DFT (LDA) run on CaMgScWO6 [Cm] finished: average DOS within approximately ±0.2 eV of the Fermi level = 0.436 states/eV per atom
DFT-PBEsol run on Mg4Pt2GaGe [P-6m2] finished: average DOS within approximately ±0.2 eV of the Fermi level = 0.166 states/eV per atom, VRH shear modulus G = 58.42 GPa, VRH-averaged elastic modulus E = 145.9 GPa, single-crystal elastic constant C11 = 205.3 GPa, single-crystal elastic constant C12 = 95.19 GPa, single-crystal elastic constant C13 = 31.24 GPa